First-principles data

N substituting for O together with added F near the amorphous SiO2/amorphous InGaZnO4 interface (structural model 2), 1.5 Å from interface 1 on the amorphous InGaZnO4 side
functional: r²SCAN
remark: one site in one model; one charge is only metastable; the glass itself may hold the carrier; the same calculation in HSE06 missed its lab check
-1/-2 trap level above the valence band edge of amorphous InGaZnO4: 2.33 eV

N on O's site with added H near the interface of amorphous Al2O3 on amorphous InGaZnO4, 6.5 Å into the amorphous InGaZnO4 from interface 1
functional: HISS
remark: one site in one model; a metastable level in HSE06; the passivant doesn't stay bonded at the defect; the same calculation in HSE06 missed its lab check
+1/0 trap level above the valence band edge of amorphous InGaZnO4: 1.73 eV